HfZrCu in P4/nmm by MACE-MPA-0 (machine-learned potential) => elastic stiffness c44 67.44 GPa, Poisson's ratio (Voigt–Reuss–Hill average) 0.306, polycrystalline longitudinal sound velocity 4.225 km s⁻¹, transverse wave speed c_T in a polycrystalline solid 2.233 km s⁻¹, Debye characteristic temperature from elastic data 277.5 K
rhombohedral PtLa2Se in R-3m, rhombohedral by PET-OMat-S (machine-learned potential) => bulk modulus B 60 GPa
tetragonal Rh4Fe in I4/m, tetragonal by GGA-PBEsol (remark: not the ground state) => ΔH_f 0.0 eV per atom
YAlO3 in Imma, -3% uniaxial strain along [100] by r2SCAN+D3(BJ) => E_strain 11.03 meV atom⁻¹, σ_uniaxial (tensile > 0) -11.97 GPa
cubic BaKAs in F-43m, cubic by GGA-PBEsol (remark: doubtful) => static relative permittivity 10
rhombohedral AgRu2 in R32, rhombohedral by WC => computed band gap E_g 0.0 eV
MgP in P-62m by r²SCAN => density of states within about 0.4 eV of the Fermi energy 0.179 states/eV per atom
orthorhombic PtNa2S2 in Immm, orthorhombic by GGA-PBEsol => crystal density 5.144 g/cc, average nearest-neighbor distance 2.594 Å, a 3.518 Å, b-axis lattice constant 6.608 Å, cell parameter along the c axis 8.477 Å, mean distance between the sodium site and the 17 closest atoms 3.375 Å